r2SCAN+U run on orthorhombic Na2CaWF8 (space group Pmmm, orthorhombic) finished: N_v at 300 K = 2.5e+20 per cm³, separation of the two highest valence bands in the VBM spin channel = 0.25 eV, energy spacing ΔE between the α- and β-spin valence-band tops = 1.40 eV
r2SCAN meta-GGA run on IrGaB (space group Cmcm) finished: volume-normalized absorption cross section of a small nanosphere in water (400–700 nm) = 10 μm²/μm³, volume-normalized absorption cross section of a small nanosphere in water (700–1350 nm) = 6.0 μm²/μm³
r2SCAN+U run on tetragonal CoFeAlO4 (space group P4122, tetragonal) finished: mean Bader effective charge Q_B of Co = 1.37 e, mean Bader effective charge Q_B of Fe = 1.91 e, mean Bader effective charge Q_B of Al = 2.58 e, mean Bader effective charge Q_B of O = -1.47 e
r2SCAN+U run on NaAgFeCl4 (space group I212121) finished: V/N = 23.6 A^3/atom
r2SCAN+U run on rhombohedral ZnTiMo(PO4)3 (space group R3c, rhombohedral) finished: number of 3d electrons per zinc atom in filled states = 10, barycentre of the filled part of the Zn 3d band referenced to the valence band edge E_v = -6.34 eV, number of 3d electrons per titanium atom in filled states = 1.9, barycentre of the filled part of the Ti 3d band referenced to the valence band edge E_v = -5.63 eV, number of 4d electrons per molybdenum atom in filled states = 4.0, barycentre of the filled part of the Mo 4d band referenced to the valence band edge E_v = -2.82 eV
r2SCAN meta-GGA run on rhombohedral CaPd4Zn2Ga (space group R-3m, rhombohedral) finished: L* (CIELAB colour) = 80, a* = 4, yellowness (b*) = 10, metric chroma C*_ab = 10
r2SCAN meta-GGA run on Ru2Ge3 (space group Pbcn) finished: number of 4d electrons per ruthenium atom in filled states = 7.5, barycentre of the filled part of the Ru 4d band referenced to the valence band edge E_v = -2.75 eV, number of 4s electrons per germanium atom in filled states = 1.4, barycentre of the filled part of the Ge 4s band referenced to the valence band edge E_v = -8.90 eV, number of 4p electrons per germanium atom in filled states = 2.5, barycentre of the filled part of the Ge 4p band referenced to the valence band edge E_v = -4.00 eV
r2SCAN+rVV10 run on orthorhombic Tl3I2Br (space group Immm, orthorhombic) finished: barycentre of the filled part of the Br 4p band referenced to the valence band edge E_v = -2.18 eV
r2SCAN+U+rVV10 run on monoclinic MnAl2Br2Cl6 (space group C2/m, monoclinic) finished: elastic tensor component C11 = 16.7 GPa, elastic tensor component C12 = 8.3 GPa, elastic tensor component C13 = 5.3 GPa, elastic tensor component C22 = 11.0 GPa, elastic tensor component C23 = 3.6 GPa, elastic tensor component C33 = 42.0 GPa
r2SCAN meta-GGA run on hexagonal Mg2Ir12Si7 (space group P-6, hexagonal) finished: average interband ε₂ between 800 and 2500 nm = 36
r2SCAN meta-GGA run on tetragonal Sr2ScZn3Sn4 (space group P-4m2, tetragonal) finished: volume-normalized absorption cross section of a small nanosphere in water (400–700 nm) = 14 μm²/μm³, volume-normalized absorption cross section of a small nanosphere in water (700–1350 nm) = 6.0 μm²/μm³
r2SCAN+rVV10 run on rhombohedral Cr2GeVTe6 (space group R3, rhombohedral) finished: mean Bader effective charge Q_B of Cr = 0.99 e, mean Bader effective charge Q_B of Ge = 0.48 e, mean Bader effective charge Q_B of V = 1.16 e, mean Bader effective charge Q_B of Te = -0.60 e
r2SCAN meta-GGA run on monoclinic Sr3Pt2Ga4 (space group C2/m, monoclinic) finished: reflectivity for light of wavelength 450 nm = 48 %, reflectivity for light of wavelength 550 nm = 55 %, reflectivity for light of wavelength 633 nm = 53 %, reflectivity for light of wavelength 650 nm = 53 %
r2SCAN meta-GGA run on tetragonal Au8Zn (space group I4/mmm, tetragonal) finished: DOS(E_F) (with SOC) = 0.33 per eV per atom
r2SCAN+rVV10 run on ScPuBr4 (space group P-1) finished: formation energy relative to the convex hull = 52 meV per atom, cohesion energy = 4.06 eV atom⁻¹, density ρ = 5.64 g/cm³, formation energy E_f calculated with spin–orbit coupling (SOC) = -1.713 eV atom⁻¹
r2SCAN+U run on orthorhombic InTiF5 (space group Immm, orthorhombic) finished: m_e* = 5.20 m₀